Calculated properties

| crystal | symmetry | system | observed | method | remark | result |
|---|---|---|---|---|---|---|
| marcasite-type FeSe2 | - | Sb_Se, 1 out of 16 | - | DFT-PBE | doubtful: the moment doesn't fit the electron count, so bands are partly filled on this k-mesh | net spin moment of the cell 0.817 μB; largest spin moment on one atom 0.158 μB |
| Cs4Au6S5 | No. 157 | - | - | DFT-PBEsol | - | calculated widest gap near the Fermi level 2.205 eV; calculated gap between filled and empty levels 2.205 eV |
| NaTlO2 | No. 166 | V_Na[0], supercell size: 28 atoms | - | DFT (r2SCAN) | - | mean outward shift of the defect site's first shell of neighbours 0.124 Å; largest shift of a host atom 0.130 Å |
| (100)-oriented Ti3Pt2NiGe3 surface | No. 119 | 8.3 Å thick | - | DFT (r2SCAN) | doubtful: it includes the strain energy of another functional's geometry | surface energy 2.15 J/m2 |
| SnSO4 | No. 62 | - | - | HSE06@PBE | - | calculated smallest direct gap 5.270 eV |
| orthorhombic PdS2 | - | nanosheet, 3L | - | rev-vdW-DF2 | - | ionization potential 5.22 eV |
| (11-20)-oriented HfSi surface | No. 194 | 9.3 Å thick | - | DFT-PBE | - | density of states within about 0.2 eV of the Fermi level 0.502 states/eV per atom |
| (11-20)-oriented InAl2As3 surface | No. 156 | 8.3 Å thick | - | optB86b-vdW | - | electron affinity 4.15 eV |
| ThRu2 | No. 141 | Pt_Ru, biaxial ε∥ = +1% on (001), doping level 1/16 | - | MACE-MPA-0 (machine-learned potential) | - | substitution energy -1.34 eV |
| NbWSi4 | C2/m | - | - | PET-OMAD-S (machine-learned potential) | without LO-TO splitting | highest zone-center phonon 381 cm-1 |
| diamond cubic Si | Fd-3m | - | band gap = 1.17 eV (0 K) | HSEsol | - | calculated band gap 1.13 eV |
| Co2GeSi | P21 | - | - | DFT-PBE | doubtful: it includes the strain energy of another functional's geometry | formation energy -0.29 eV/atom |
| Rb3TlGa4Se4Te4 | No. 21 | - | - | DFT (LDA) | - | hole mass (harmonic mean over directions) 0.659 m_e |
| Pt3Au2Ag | Amm2 | - | - | DFT-PBEsol | - | formation energy 0.01 eV/atom |
| MnFeCoNi5 | No. 123 | Co_Ni[0] (next to 4 Mn and 8 Ni), 32-atom cell, μi = μi(pure element) | - | MACE-MPA-0 (machine-learned potential) | - | formation energy 0.42 eV |
| MgZn2Te3 | - | (100)-cut slab, ≈11-Å-thick layer, film plane {110} in the underlying cubic frame, outermost Te exchanged for Se | - | DFT (LDA) | - | ionization potential 5.57 eV |